First-principles data

Calculations on orthorhombic HfAgAu3 intermetallic (Amm2, No. 38) with HSE06 yield a calculated bandgap of 0.00 eV.